DFT results

| Crystal | Symmetry | Functional | V/N [Å³ per atom] |
|---|---|---|---|
| Li4Co3Mn(PO4)4 | Pm | r2SCAN+U | 10 |
| Ca2LaRh9 | R-3m | r2SCAN meta-GGA | 17 |
| Sr₂RhAgN (strontium rhodium silver nitride) | P4/mmm, no. 123 | r2SCAN meta-GGA | 22 |
| Sr₃Pd₄Bi₂ intermetallic | C2/m, no. 12 | r2SCAN+rVV10 | 26 |